Task: estimate the HSE06 (relaxed in HSE06) result for hydrogen interstitial (H_i) in amorphous SnO2 (S2 (156-atom structural model)) (remark: a learned potential made the glass; not checked against measurements; the RPA puts such levels lower in energy).
Answer: position of the (+1/-1) defect level below the bottom of the conduction band (energetically most favourable site for each charge, hydride centres only at -1) -1.28 eV and (+1/-1) charge transition level below the conduction band minimum, between the most stable site of each charge state -0.57 eV

Q: What does DD-PBE0 give for Cl on O's site in amorphous In-Ga-Zn oxide (In:Ga:Zn = 1:1:2) (at an O site originally bonded to In at 2.04 Å, Zn at 2.07 Å, Zn at 2.10 Å, In at 2.17 Å) (remark: a learned potential made the glass; not checked against measurements; one site in one model; one of its charges may have a lower form; includes a lasting rearrangement of the glass)?
A: The transition level ε(-/+) measured down from the CBM is -0.17 eV.

Q: What does HSE06 (relaxed in HSE06) give for a substitutional nitrogen impurity (N_O) in amorphous In-Ga-Zn-O of composition In:Ga:Zn = 5:1:3 (3-fold O site, pre-defect distances 1.91/1.99 Å to Zn and 2.25 Å to In) (remark: a learned potential made the glass; not checked against measurements, and a related check on crystals missed; the RPA puts such levels lower in energy; one site in one model)?
A: The transition level ε(-/+) measured down from the CBM is 0.32 eV.

Q: What does r²SCAN give for interstitial H in amorphous In2O3 (in cells of 150 atoms) (S6 (150-atom structural model)) (remark: a learned potential made the glass; not checked against measurements; the RPA puts such levels lower in energy)?
A: The position of the (+1/-1) defect level below the bottom of the conduction band (energetically most favourable site for each charge, hydride centres only at -1) is -1.48 eV.

Task: estimate the HSE06 (relaxed in HSE06) result for a substitutional H on an O site in amorphous tin zinc oxide (Sn/Zn = 1/2) (averaged over sites) (remark: a learned potential made the glass; not checked against measurements; the RPA puts such levels lower in energy; some of its traps are shallow in r2SCAN, and may ionise in a larger cell).
Answer: transition level ε(-/+) measured down from the CBM -0.46 eV and EC − ε(+1/-1) after any downhill hop in each charge state -0.58 eV

Q: What does HSE06 (relaxed in HSE06) give for a-In-Zn-O (In:Zn = 2:1) containing an O_i defect (at a site where it rests at charge 0 as a peroxide ion, with O bonded to In at 2.16 Å, In at 2.36 Å, In at 2.43 Å, In at 2.57 Å, and O bonded to In at 2.20 Å, In at 2.31 Å) (remark: a learned potential made the glass; not checked against measurements, and a related check on crystals missed; the RPA puts such levels lower in energy; one site in one model; includes a lasting rearrangement of the glass)?
A: The transition level ε(2-/0) measured down from the CBM is 0.62 eV.

Task: estimate the HISS result for N-doped amorphous In-Zn-O (one N_O, In:Zn = 5:1) (at the oxygen site whose three bonds to indium measured 2.04, 2.07 and 2.11 Å before defect formation) (remark: a learned potential made the glass; not checked against measurements, and a related check on crystals missed; one site in one model; includes a lasting rearrangement of the glass).
Answer: transition level ε(-/+) measured down from the CBM 0.18 eV

Task: estimate the HSE06 (relaxed in HSE06) result for a-In-Si-O (In:Si = 14:1) containing an H_i defect (mean over samples) (remark: a learned potential made the glass; not checked against measurements; the RPA puts such levels lower in energy; some of its traps are shallow in r2SCAN, and may ionise in a larger cell).
Answer: (+1/-1) charge transition level below the conduction band minimum, between the most stable site of each charge state -0.96 eV

Q: What does HSE06 (relaxed in HSE06) give for a-In-Ga-O (In:Ga = 3:1) containing an O_i defect (site whose q = 0 relaxed structure is a peroxide, cation distances 2.04 Å (Ga) and 2.14 Å (In) for one O, 2.16, 2.32 and 2.40 Å (all In) for the other) (remark: a learned potential made the glass; not checked against measurements, and a related check on crystals missed; one site in one model; includes a lasting rearrangement of the glass)?
A: The transition level ε(-/0) measured down from the CBM is -0.01 eV.

Task: estimate the HISS result for interstitial O in amorphous InGaZnO4 (cooled at 270 K/ps) (at a site where it rests at charge 0 as a peroxide ion, with O bonded to Zn at 2.01 Å, Zn at 2.05 Å, In at 2.34 Å, and O bonded to Zn at 2.06 Å, Ga at 2.14 Å) (remark: a learned potential made the glass; not checked against measurements, and a related check on crystals missed; one site in one model; includes a lasting rearrangement of the glass).
Answer: transition level ε(2-/0) measured down from the CBM 1.45 eV and transition level ε(2-/0) measured from the VBM 1.87 eV

Task: estimate the HSE06 (relaxed in HSE06) result for a-Sn-Zn-O (Sn:Zn = 1:1) containing an H_i defect (S4 (155-atom structural model)) (remark: a learned potential made the glass; not checked against measurements; the RPA puts such levels lower in energy).
Answer: position of the (+1/-1) defect level below the bottom of the conduction band (energetically most favourable site for each charge, hydride centres only at -1) -1.04 eV and (+1/-1) charge transition level below the conduction band minimum, between the most stable site of each charge state -0.46 eV

Task: estimate the HSE06 result for Mo-site Cr in 3R-moly disulfide (#160) (remark: less sure for a partly filled d or f shell; a charge may not be stable; this method missed its lab check).
Answer: transition level ε(2-/-) measured down from the CBM 0.02 eV

Task: estimate the DD-PBE0 result for a-In-Ga-O (In:Ga = 1:1) containing an O_i defect (site hosting a peroxo group at defect charge 0, one O having Ga and In neighbors at 1.94 and 2.27 Å respectively, its partner two Ga at 1.89 and 2.07 Å) (remark: a learned potential made the glass; not checked against measurements, and a related check on crystals missed; one site in one model).
Answer: transition level ε(2-/0) measured down from the CBM 1.02 eV and transition level ε(2-/0) measured from the VBM 2.55 eV

Q: What does HISS give for interstitial O in amorphous Ga-Zn oxide (Ga:Zn = 2:1) (at a site where it rests at charge 0 as a peroxide ion, with O bonded to Ga at 1.96 Å, Zn at 2.02 Å, and O bonded to Zn at 1.98 Å, Ga at 1.98 Å) (remark: a learned potential made the glass; not checked against measurements, and a related check on crystals missed; a single hole may be bound too weakly; one site in one model; includes a lasting rearrangement of the glass)?
A: The transition level ε(-/0) measured down from the CBM is 1.33 eV, the transition level ε(2-/-) measured down from the CBM is 2.72 eV, the acceptor ionization energy (-/0) is 2.75 eV and the transition level ε(2-/-) measured from the VBM is 1.37 eV.

Task: estimate the HSE06 result for Ti-site Zn in rhombohedral barium metatitanate (remark: the host's gap is unsure).
Answer: donor ionization energy (0/+) 3.65 eV, transition level ε(2-/0) measured from the VBM 0.96 eV and transition level ε(2-/0) measured down from the CBM 3.20 eV